| Crystal | Case | Method | Remark | Result |
|---|---|---|---|---|
| freestanding (100)-oriented Hf0.5Zr0.5O2 thin film 6 cation layers thick, cut from the ferroelectric orthorhombic Pca2_1 phase | 2 H2O adsorbed for every 26 Å² of each face, alternately stacked Hf and Zr planes, polar direction parallel to c | r2SCAN+rVV10 | not checked against measurements; sensitive to the arrangement of H; the k-mesh can miss a band edge | ionisation energy (polarization's positive face) 6.11 eV; ionisation energy (polarization's negative face) 6.03 eV; electron affinity (polarization's positive face) 1.60 eV; electron affinity (polarization's negative face) 1.52 eV; calculated band gap (counting any surface states) 4.52 eV |
| vacuum-separated HfO2 (001) slab containing 6 cation planes and constructed from the tetragonal structure (space group P42/nmc) | NH3 adsorbed on both surfaces at 2 per 25 Å² each, indexed to lattice parameters 3.6, 3.6 and 5.2 Å | one-shot HSE06 on r2SCAN+rVV10 orbitals and geometries | this method missed its lab check; it may have no barrier to the lower form; sensitive to the arrangement of H; only metastable; the k-mesh can miss a band edge | ionisation energy (from the bulk band edge, mean of both faces) 5.34 eV |